Simulation summary

one-shot HSE06 on r2SCAN+rVV10 orbitals and geometries gives a vacuum-separated ZrO2 (100) slab containing 6 cation planes and constructed from the non-centrosymmetric orthorhombic structure (space group Pca2_1) (polar axis c, 1×2 cell, bare, doped with 1 Ta for Zr and 1 N for O per 51 Å² cell, dopants in the middle layers) (remark: not checked against measurements; the doped film is only metastable) a Ta substitution energy, monoclinic TaON in, monoclinic ZrO2 out of 0.503 eV per Ta.